First-principles data

P63/mmc CaIn2P2(0001) on Fd-3m Ge(111)
functional: r2SCAN+rVV10
work of separation: 2.60 J/m^2
interface dipole (ID): -0.45 eV

AuBi₂Ca [No. 139]
functional: r2SCAN+rVV10
gold electric field gradient (Vzz): -2.30 ×10²¹ V/m²
asymmetry parameter η of the Au EFG tensor: 0.00
magnitude of the Au quadrupole coupling constant: 30.4 MHz
highest ν_NQR(Au): 15.2 MHz

FeIn₃Rh₄ [No. 123]
functional: r2SCAN+SOC
magnetic anisotropy constant K: 0.16 MJ/m³
MAE: 0.13 meV per magnetic atom

CoO₆RhTa [No. 102]
functional: HSE
calculated smallest valence-to-conduction band separation at the same k-point: 1.10 eV

LiY2IrO6 [P21/c]
functional: r²SCAN
iridium electric field gradient (Vzz): 24.6 ×10²¹ V/m²
asymmetry parameter η of the Ir EFG tensor: 0.27
magnitude of the Ir quadrupole coupling constant: 485 MHz
highest ν_NQR(Ir): 245 MHz

Ba₅SbSi₂ [No. 140]
functional: r²SCAN
barium 5d density of states at the Fermi energy per eV per barium atom: 0.019
silicon 3p density of states at the Fermi energy per eV per silicon atom: 0.027
antimony 5s density of states at the Fermi energy per eV per antimony atom: 0.00
antimony 5p density of states at the Fermi energy per eV per antimony atom: 0.005

IrLaSc [No. 129]
functional: r²SCAN
iridium electric field gradient (Vzz): 34.3 ×10²¹ V/m²
asymmetry parameter η of the Ir EFG tensor: 0.00
magnitude of the Ir quadrupole coupling constant: 677 MHz
highest ν_NQR(Ir): 338 MHz

Cu₃NbSe₄ (110)/YScO₃ (001) stack
functional: r2SCAN+rVV10
work of separation: 0.83 J/m^2
interface dipole (ID): 1.58 eV

AuGaY₂ [No. 38]
functional: r²SCAN
gold electric field gradient (Vzz): 27.3 ×10²¹ V/m²
asymmetry parameter η of the Au EFG tensor: 0.26
magnitude of the Au quadrupole coupling constant: 361 MHz
highest ν_NQR(Au): 183 MHz

NaPO3NH3 [P63]
functional: r²SCAN
√⟨u_c²⟩ of Na at 298 K: 0.107 Å
rms thermal displacement of Na atoms normal to the c axis at 298 K: 0.115 Å
√⟨u_c²⟩ of P at 298 K: 0.095 Å
rms thermal displacement of P atoms normal to the c axis at 298 K: 0.079 Å
√⟨u_c²⟩ of O at 298 K: 0.118 Å
rms thermal displacement of O atoms normal to the c axis at 298 K: 0.101 Å

Fe₇₇B₁₂Ta₆Hf₅ glass
functional: r²SCAN
remark: a learned potential made the glass; the density missed its lab check
mean coordination by solid-angle shells: 12.385
mean bond length by solid-angle shells: 2.575 Å

La2TiO5 [Pnma], Nb on Ti's site
functional: r2SCAN with HSE06 band edges
transition level ε(1+/0) measured down from the CBM: 0.70 eV